DFT results

We ran r²SCAN+D3(BJ)-ATM on the neutral N vacancy (4-fold site) in monoclinic N5O2Zr5 (space group C2/m) (36-atom host supercell, chemical potentials taken from the elemental phases) and found that its formation energy E_f is 3.83 eV.
When a neutral Sr vacancy (next to 4 Au and 8 P) in SrAuP (space group Pmmm) (24-atom cell, from the pure elements) is calculated with r²SCAN, the formation energy E_f is 3.56 eV.